Computed values

* Sr₃Zn₂In₄ in C2/m: r2SCAN calculated band gap 0.00 eV
* KAlB₁₄ in Imma: HSE06 calculated smallest valence-to-conduction band separation at the same k-point 3.09 eV, calculated SOC-corrected band gap 2.77 eV